DFT results

crystal	case	method	lowest Wiberg bond index from tin to the ligand's O	highest Wiberg bond order from Sn to the ligand's O	Sn–OH Wiberg bond index	Sn–O(H2O) WBI
aqueous [Sn(NO3)(OH)(H2O)] complex	roughly pyramidal, with the ion at the apex, singlet, ligand bound by 2 O; ligand, in any protonation state: nitrate	ωB97M-V/SMD//B3LYP-D4 with no outer waters	0.12	0.30	0.68	0.31